We ran HSE06 (relaxed in HSE06) on interstitial H in amorphous In-Y oxide (In:Y = 5:1) (mean over sites) (remark: a learned potential made the glass; not checked against measurements) and found that its lowest single-hop barrier (charge +1, the proton moves to another O) is 0.68 eV.